DFT results

- hydroxylated (-111) face of monoclinic-phase HfO2 bearing 2.3 terminal and 2.3 bridging OH groups per square nanometer, Br atom (bonded to Si, and to 2 Hf of the surface) of intact adsorbed SiBr4, at a coverage of 0.76/nm²: r2SCAN on r2SCAN+rVV10 geometries (remark: partly dissociated, with a bond stretched by over 18%; at best metastable, as a reacted form is lower) net Bader charge of the bromine atom in the ground state -0.64 e, Bader charge of Br with the core hole (hole charge included) 0.02 e, number of electrons gained by the adsorbate on core-hole formation from Bader analysis, which overestimates the charge transfer 0.22
- WN (Pm-3m), interstitial Br, most stable site, Br takes a site of N and pushes that atom out, Br next to 3 W and 7 N, host N/W displaced off the lattice sites: r2SCAN Bader charge on Br -0.47 e, Bader atomic volume of bromine 18.3 Å³